Relaxed structures from a DFT study of As on Ga's site at the P core of the perfect 60° dislocation in GaP (F-43m)

They can include metastable forms and reference structures, such as a clean host or a free molecule. Learned potentials proposed many of the starting structures, and made any amorphous part.

Carriers that the clean core traps (288 Ga and 288 P atoms, charge +2), relaxed in r2SCAN:
576
Lattice="18.2202 -18.9769 -0.8794 21.7806 18.9769 0.4988 0 0 15.4207" pbc="T T T"
P 23.839 -0.414 -0.204
P 22.11 -3.559 0.024
Ga 17.605 -2.761 0.02
Ga 24.33 -2.754 0.024
Ga 22.277 -5.926 0.142
P 15.446 -3.592 0.109
P 19.857 -16.203 0.186
Ga 15.509 -15.419 0.236
Ga 22.134 -15.4 0.19
P 22.295 -13.03 0.221
Ga 24.562 -12.264 0.248
Ga 17.863 -12.245 0.241
P 17.901 -9.882 0.247
P 24.617 -9.87 0.227
Ga 20.115 -9.081 0.21
P 20.058 -6.715 0.158
P 26.875 -6.639 0.205
Ga 15.621 -5.95 0.217
P 29.165 -3.288 0.185
P 10.515 -0.899 0.156
P 15.652 -13.06 0.295
Ga 26.87 -9.059 0.269
Ga 29.132 -5.749 0.265
Ga 11.193 -3.168 0.281
Ga 13.518 -9.129 0.356
P 13.455 -6.792 0.364
P 11.324 -9.911 0.465
Ga 9.101 -6.317 0.506
P 9.104 -4.047 0.525
Ga 31.629 -2.631 0.469
P 38.919 -0.417 0.629
P 6.861 -6.842 0.651
P 32.259 -0.312 0.696
Ga 34.574 0.423 0.657
Ga 4.965 -2.766 0.792
P 35.068 2.756 0.794
Ga 33.12 6.752 0.91
P 5.451 -0.419 0.998
Ga 1.2 0.427 1.01
Ga 7.681 0.392 0.964
Ga 30.906 3.8 0.953
P 30.894 6.096 1.008
P 8.443 2.659 1.109
P 28.749 2.993 1.111
Ga 28.649 9.825 1.098
P 10.867 5.8 1.247
Ga 26.488 6.78 1.187
P 13.13 9.095 1.25
P 26.444 9.102 1.198
Ga 10.889 3.367 1.292
P 24.326 5.938 1.306
Ga 13.126 6.676 1.309
P 19.872 9.08 1.331
Ga 15.39 9.885 1.313
Ga 22.088 9.883 1.299
P 22.144 12.245 1.323
P 15.454 12.275 1.313
Ga 17.728 13.039 1.349
Ga 24.357 13.059 1.274
P 24.526 15.42 1.348
Ga 24.455 3.591 1.37
P 17.69 5.919 1.376
Ga 19.911 6.715 1.363
P 17.929 15.407 1.406
Ga 20.217 16.218 1.41
P 15.614 2.74 1.452
P 22.304 2.749 1.466
Ga 17.839 3.552 1.464
P 13.781 -0.482 1.681
P 20.51 -0.419 1.71
P 27.154 -0.338 1.719
Ga 15.981 0.388 1.663
Ga 22.684 0.405 1.684
Ga 20.937 -2.765 1.924
P 18.745 -3.566 1.96
P 25.568 -3.506 1.993
Ga 14.317 -2.809 2.017
Ga 27.826 -2.652 2.043
Ga 29.073 0.863 1.967
Ga 18.789 -15.399 2.122
Ga 21.188 -12.235 2.149
P 21.238 -9.865 2.14
Ga 23.477 -9.079 2.144
P 16.735 -6.734 2.14
P 23.441 -6.699 2.084
Ga 18.928 -5.928 2.078
Ga 25.679 -5.888 2.109
P 9.332 -0.906 2.064
P 16.548 -16.229 2.152
P 18.952 -13.035 2.162
Ga 14.597 -12.246 2.235
P 27.994 -9.895 2.219
Ga 16.803 -9.091 2.179
P 30.267 -6.603 2.223
P 14.611 -9.904 2.264
Ga 12.345 -6.037 2.306
P 12.208 -3.691 2.298
Ga 10.222 -9.185 2.419
Ga 32.56 -5.877 2.356
P 32.722 -3.492 2.403
Ga 8.244 -3.081 2.431
P 10.184 -6.873 2.466
Ga 35.074 -2.749 2.459
Ga 5.856 -5.974 2.597
P 35.592 -0.415 2.573
Ga 37.881 0.405 2.564
P 5.998 -3.62 2.654
Ga 31.37 0.687 2.665
Ga 34.104 3.636 2.74
P 34.176 5.964 2.818
P 2.257 -0.395 2.932
P 31.901 2.959 2.852
Ga 4.559 0.419 2.986
P 5.012 2.764 2.999
Ga 7.34 3.5 3.039
Ga 29.8 6.82 2.96
P 29.766 9.13 3.011
Ga 27.648 3.75 3.06
P 7.464 5.889 3.068
P 27.605 6.061 3.099
Ga 25.381 9.907 3.142
Ga 9.743 6.66 3.151
Ga 23.228 6.738 3.238
P 16.523 9.094 3.249
P 23.186 9.094 3.218
Ga 12.009 9.943 3.157
P 25.425 12.254 3.178
P 12.177 2.686 3.273
P 25.566 2.801 3.303
Ga 14.435 3.538 3.343
P 14.308 5.916 3.26
P 21.035 5.926 3.295
Ga 16.553 6.716 3.291
Ga 18.766 9.877 3.26
P 18.832 12.247 3.273
Ga 21.073 13.047 3.263
P 21.28 15.411 3.326
Ga 23.528 16.244 3.304
P 18.996 2.757 3.415
Ga 21.187 3.565 3.379
Ga 12.617 0.363 3.548
P 17.174 -0.415 3.615
Ga 19.358 0.405 3.599
Ga 25.974 0.479 3.6
P 23.839 -0.411 3.651
P 15.449 -3.595 3.946
P 22.111 -3.558 3.878
Ga 17.607 -2.76 3.864
Ga 24.33 -2.752 3.879
P 10.443 -0.616 3.897
P 19.863 -16.202 4.04
Ga 22.141 -15.395 4.046
P 20.059 -6.714 4.013
Ga 22.278 -5.926 3.996
P 29.166 -3.286 4.041
Ga 15.508 -15.417 4.09
P 15.652 -13.058 4.148
P 22.298 -13.027 4.077
Ga 24.566 -12.26 4.107
Ga 17.864 -12.243 4.096
P 17.902 -9.881 4.101
P 24.619 -9.868 4.083
Ga 20.117 -9.081 4.065
Ga 26.872 -9.056 4.128
P 26.876 -6.637 4.062
Ga 15.625 -5.951 4.065
Ga 29.133 -5.747 4.121
Ga 13.52 -9.129 4.201
P 13.46 -6.795 4.203
P 11.327 -9.908 4.321
Ga 11.12 -2.913 4.258
Ga 31.629 -2.63 4.324
Ga 9.078 -6.107 4.4
P 6.87 -6.78 4.518
P 9.029 -3.784 4.481
P 38.925 -0.415 4.48
Ga 34.574 0.423 4.511
Ga 5.082 -2.73 4.629
P 32.261 -0.312 4.551
P 35.069 2.757 4.648
P 5.827 -0.437 4.784
Ga 30.905 3.803 4.809
Ga 33.118 6.755 4.765
Ga 1.209 0.425 4.856
P 30.893 6.099 4.864
Ga 8.362 0.364 5.015
P 8.572 2.713 4.965
P 28.748 2.996 4.967
Ga 26.497 6.801 5.043
Ga 28.663 9.875 4.956
P 10.896 5.844 5.106
P 13.14 9.114 5.106
P 26.46 9.129 5.056
Ga 24.385 13.074 5.125
Ga 10.954 3.431 5.157
Ga 24.46 3.6 5.225
P 17.697 5.93 5.232
P 24.334 5.95 5.161
Ga 13.146 6.702 5.168
Ga 19.918 6.724 5.219
P 19.88 9.089 5.186
Ga 15.399 9.896 5.17
Ga 22.098 9.893 5.154
P 15.459 12.284 5.169
P 22.166 12.257 5.175
Ga 17.733 13.044 5.204
P 24.609 15.435 5.186
P 15.626 2.754 5.309
P 22.308 2.756 5.322
Ga 17.847 3.563 5.322
P 17.934 15.411 5.26
Ga 20.223 16.219 5.262
P 13.848 -0.474 5.467
Ga 16.017 0.403 5.498
Ga 22.686 0.41 5.539
P 20.512 -0.414 5.564
P 27.152 -0.336 5.575
P 18.743 -3.563 5.81
P 25.567 -3.505 5.849
Ga 20.935 -2.761 5.776
Ga 29.072 0.865 5.821
P 23.441 -6.698 5.939
Ga 18.927 -5.925 5.931
Ga 14.338 -2.803 5.855
Ga 27.826 -2.65 5.899
P 16.55 -16.229 6.003
Ga 18.79 -15.398 5.971
P 18.953 -13.034 6.015
Ga 21.189 -12.234 6.003
P 21.239 -9.864 5.995
Ga 16.804 -9.089 6.032
Ga 23.478 -9.078 5.999
P 16.735 -6.733 5.991
Ga 25.679 -5.887 5.966
Ga 14.597 -12.243 6.087
P 14.612 -9.902 6.113
P 27.996 -9.891 6.077
P 30.268 -6.601 6.08
Ga 12.358 -6.036 6.135
P 12.242 -3.702 6.123
Ga 32.561 -5.876 6.211
Ga 10.217 -9.155 6.255
P 10.184 -6.838 6.298
P 32.723 -3.491 6.257
Ga 35.074 -2.749 6.311
P 35.593 -0.416 6.425
Ga 37.881 0.404 6.411
Ga 5.838 -5.971 6.478
Ga 8.129 -2.965 6.512
Ga 31.369 0.687 6.519
P 5.928 -3.625 6.576
Ga 34.104 3.637 6.594
P 2.327 -0.4 6.732
Ga 4.671 0.398 6.72
P 31.902 2.959 6.706
P 34.177 5.965 6.67
P 5.047 2.755 6.828
Ga 29.801 6.831 6.812
Ga 7.374 3.495 6.9
Ga 27.648 3.755 6.916
P 7.474 5.888 6.916
P 29.768 9.142 6.862
P 8.805 -0.725 6.997
P 27.606 6.068 6.954
Ga 9.75 6.664 7.013
Ga 12.011 9.946 7.015
Ga 25.378 9.908 7.001
P 25.413 12.252 7.045
P 12.18 2.648 7.118
P 14.309 5.911 7.116
Ga 16.551 6.716 7.148
Ga 23.228 6.739 7.093
P 16.525 9.095 7.104
P 23.185 9.094 7.075
Ga 18.768 9.879 7.115
P 18.838 12.249 7.125
Ga 21.081 13.05 7.111
Ga 23.562 16.244 7.127
P 25.566 2.805 7.159
Ga 14.422 3.527 7.202
Ga 21.187 3.567 7.236
P 21.036 5.927 7.151
P 21.302 15.413 7.166
Ga 12.654 0.293 7.311
P 18.997 2.759 7.272
P 17.176 -0.412 7.47
P 23.837 -0.409 7.508
Ga 19.359 0.406 7.456
Ga 25.972 0.481 7.456
P 22.109 -3.555 7.732
Ga 17.61 -2.756 7.717
Ga 24.329 -2.75 7.734
P 15.456 -3.593 7.798
P 19.871 -16.207 7.881
Ga 15.509 -15.419 7.941
Ga 22.153 -15.413 7.881
P 22.302 -13.038 7.923
Ga 17.864 -12.243 7.948
P 24.619 -9.871 7.936
Ga 20.116 -9.078 7.918
P 20.058 -6.712 7.866
P 26.875 -6.637 7.918
Ga 15.626 -5.948 7.917
Ga 22.276 -5.923 7.85
P 29.165 -3.287 7.897
P 15.654 -13.061 7.998
Ga 24.567 -12.267 7.956
P 17.902 -9.88 7.954
Ga 13.52 -9.126 8.05
Ga 26.871 -9.057 7.985
P 13.46 -6.792 8.047
Ga 29.132 -5.747 7.978
P 10.716 -0.706 8.04
Ga 11.204 -2.973 8.097
P 11.323 -9.897 8.159
Ga 31.629 -2.631 8.179
Ga 9.1 -6.153 8.269
P 38.944 -0.418 8.313
P 6.879 -6.792 8.377
P 9.104 -3.861 8.376
P 32.26 -0.312 8.404
Ga 34.574 0.421 8.362
Ga 4.982 -2.746 8.533
P 35.07 2.753 8.499
Ga 33.117 6.763 8.611
P 5.547 -0.423 8.735
Ga 1.24 0.42 8.665
Ga 30.906 3.805 8.662
P 30.894 6.101 8.715
Ga 7.86 0.349 8.833
P 8.495 2.659 8.844
P 28.749 2.996 8.82
Ga 28.662 9.868 8.814
Ga 26.495 6.798 8.899
P 26.458 9.124 8.912
Ga 10.913 3.354 8.998
P 10.881 5.798 8.957
P 24.332 5.948 9.017
Ga 13.129 6.681 9.02
P 13.134 9.1 8.961
P 19.874 9.084 9.042
Ga 15.393 9.889 9.024
Ga 22.091 9.887 9.01
P 22.148 12.249 9.034
P 15.457 12.279 9.022
Ga 24.362 13.065 8.989
Ga 24.457 3.599 9.081
P 17.694 5.925 9.088
Ga 19.913 6.719 9.075
Ga 17.732 13.042 9.055
P 17.938 15.409 9.108
P 24.54 15.425 9.063
Ga 20.23 16.219 9.101
P 15.62 2.742 9.165
P 22.306 2.755 9.178
Ga 17.838 3.557 9.177
P 13.862 -0.492 9.322
P 20.504 -0.414 9.426
P 27.152 -0.336 9.43
Ga 16.016 0.389 9.365
Ga 22.68 0.409 9.398
Ga 20.935 -2.761 9.632
P 18.745 -3.562 9.666
P 25.565 -3.504 9.704
Ga 14.35 -2.806 9.717
Ga 29.073 0.864 9.677
Ga 18.793 -15.403 9.817
Ga 21.189 -12.238 9.85
P 21.237 -9.866 9.847
P 16.736 -6.732 9.845
P 23.439 -6.697 9.793
Ga 18.927 -5.924 9.786
Ga 25.677 -5.886 9.821
Ga 27.825 -2.65 9.754
P 16.551 -16.23 9.853
P 18.952 -13.038 9.867
Ga 14.6 -12.25 9.937
P 27.994 -9.905 9.931
Ga 16.805 -9.09 9.885
Ga 23.475 -9.078 9.851
P 30.267 -6.607 9.934
P 14.615 -9.91 9.959
Ga 12.373 -6.066 10.001
P 12.273 -3.747 9.99
Ga 10.224 -9.186 10.114
Ga 32.56 -5.879 10.065
P 32.724 -3.493 10.11
P 10.201 -6.879 10.162
Ga 35.078 -2.75 10.162
Ga 5.837 -5.982 10.328
Ga 8.143 -2.985 10.34
P 35.6 -0.417 10.273
Ga 37.892 0.402 10.251
P 5.935 -3.639 10.426
Ga 31.372 0.686 10.373
Ga 34.106 3.632 10.443
P 34.179 5.959 10.513
P 2.211 -0.397 10.62
Ga 4.482 0.427 10.639
P 31.903 2.958 10.558
P 8.785 -0.725 10.733
P 5.007 2.761 10.7
Ga 29.8 6.82 10.667
P 29.769 9.13 10.717
Ga 7.346 3.499 10.754
Ga 27.647 3.75 10.769
P 7.46 5.888 10.776
P 27.605 6.061 10.808
Ga 9.743 6.643 10.86
Ga 23.224 6.735 10.949
P 23.18 9.089 10.93
Ga 12.007 9.937 10.868
Ga 25.374 9.902 10.856
P 25.409 12.246 10.899
P 12.162 2.62 10.966
P 25.565 2.801 11.013
Ga 14.403 3.511 11.05
P 14.298 5.896 10.969
P 21.032 5.922 11.007
Ga 16.54 6.705 11.002
P 16.516 9.085 10.96
Ga 18.758 9.871 10.97
P 18.824 12.241 10.982
Ga 21.063 13.043 10.97
P 21.261 15.407 11.029
Ga 23.502 16.24 11.001
Ga 12.611 0.261 11.143
P 18.99 2.754 11.128
Ga 21.181 3.563 11.092
P 17.16 -0.418 11.345
Ga 19.346 0.402 11.323
Ga 25.971 0.478 11.311
P 23.835 -0.411 11.364
P 22.106 -3.557 11.589
Ga 17.617 -2.759 11.577
Ga 24.327 -2.752 11.59
P 19.851 -16.202 11.744
Ga 22.126 -15.392 11.742
P 20.055 -6.714 11.723
Ga 22.274 -5.926 11.706
P 15.467 -3.596 11.66
Ga 15.512 -15.419 11.797
P 22.292 -13.024 11.782
Ga 24.558 -12.255 11.808
Ga 17.864 -12.246 11.804
P 17.899 -9.881 11.811
P 24.615 -9.864 11.791
Ga 20.114 -9.082 11.774
Ga 26.871 -9.06 11.836
P 26.876 -6.639 11.771
Ga 15.632 -5.952 11.777
Ga 29.132 -5.748 11.831
P 29.167 -3.287 11.751
P 15.651 -13.058 11.857
Ga 13.532 -9.156 11.905
P 13.481 -6.83 11.899
Ga 11.188 -2.969 11.916
P 10.662 -0.7 11.903
P 11.338 -9.936 12.006
Ga 31.633 -2.631 12.032
Ga 9.099 -6.181 12.111
P 6.875 -6.809 12.227
P 9.101 -3.888 12.207
P 38.899 -0.418 12.183
Ga 34.585 0.422 12.215
P 32.268 -0.312 12.258
Ga 4.96 -2.76 12.365
P 35.071 2.758 12.355
Ga 30.906 3.796 12.516
Ga 33.124 6.733 12.462
P 5.488 -0.433 12.573
Ga 7.801 0.311 12.558
Ga 1.167 0.431 12.55
P 30.894 6.091 12.569
P 8.464 2.626 12.688
P 28.748 2.989 12.674
Ga 28.661 9.852 12.666
Ga 10.88 3.324 12.834
P 10.871 5.776 12.811
Ga 26.493 6.79 12.753
P 13.128 9.089 12.816
P 26.454 9.115 12.766
Ga 24.352 13.056 12.84
Ga 24.456 3.594 12.935
P 17.684 5.914 12.942
P 24.329 5.943 12.871
Ga 13.12 6.667 12.872
Ga 19.905 6.711 12.93
P 19.867 9.077 12.897
Ga 15.387 9.881 12.879
Ga 22.083 9.88 12.864
P 22.139 12.243 12.888
P 15.451 12.272 12.879
Ga 17.723 13.037 12.913
P 24.521 15.416 12.912
P 15.601 2.729 13.018
P 22.305 2.75 13.032
Ga 17.826 3.545 13.032
P 17.922 15.405 12.969
Ga 20.206 16.215 12.969
P 13.783 -0.504 13.224
Ga 15.968 0.374 13.234
P 20.504 -0.418 13.283
P 27.153 -0.34 13.283
Ga 22.68 0.406 13.253
P 18.741 -3.564 13.53
Ga 20.933 -2.765 13.492
Ga 29.076 0.857 13.525
P 23.439 -6.699 13.649
Ga 18.926 -5.926 13.646
P 25.566 -3.507 13.558
Ga 14.36 -2.808 13.575
Ga 27.826 -2.653 13.607
P 16.547 -16.229 13.716
Ga 18.787 -15.4 13.684
P 18.95 -13.036 13.727
Ga 21.186 -12.235 13.713
P 21.236 -9.865 13.705
Ga 16.802 -9.09 13.746
Ga 23.475 -9.079 13.709
P 16.732 -6.732 13.709
Ga 25.678 -5.889 13.674
Ga 14.598 -12.247 13.801
P 14.61 -9.904 13.834
P 27.992 -9.905 13.783
P 30.265 -6.608 13.789
Ga 12.381 -6.112 13.837
P 12.296 -3.792 13.778
Ga 32.558 -5.88 13.921
Ga 10.232 -9.236 13.951
P 10.216 -6.941 13.981
P 32.721 -3.494 13.969
Ga 35.072 -2.75 14.025
Ga 8.089 -3.075 14.147
P 35.591 -0.416 14.139
Ga 37.879 0.404 14.129
Ga 5.821 -6.015 14.174
Ga 31.374 0.685 14.226
P 5.886 -3.673 14.263
Ga 34.106 3.634 14.304
P 31.903 2.958 14.415
P 34.177 5.962 14.381
P 8.583 -0.776 14.522
P 2.193 -0.395 14.475
Ga 4.456 0.438 14.481
P 4.991 2.768 14.549
Ga 29.798 6.807 14.52
Ga 7.324 3.508 14.585
Ga 27.647 3.743 14.624
P 7.453 5.893 14.623
P 29.768 9.113 14.569
P 27.602 6.052 14.662
Ga 9.737 6.644 14.706
Ga 12.006 9.936 14.722
Ga 25.366 9.889 14.708
P 12.131 2.617 14.841
P 14.289 5.887 14.825
Ga 23.221 6.728 14.803
P 16.513 9.079 14.815
P 23.173 9.082 14.784
Ga 18.756 9.868 14.825
P 18.822 12.238 14.838
P 25.393 12.23 14.75
Ga 21.062 13.041 14.826
P 25.564 2.797 14.868
Ga 14.401 3.501 14.909
Ga 21.181 3.559 14.945
P 21.029 5.918 14.86
Ga 16.537 6.698 14.857
P 21.26 15.405 14.887
Ga 23.501 16.238 14.856
P 18.989 2.75 14.98
Ga 12.624 0.301 15.115
P 17.153 -0.42 15.197
Ga 19.343 0.399 15.174
Ga 25.973 0.476 15.165
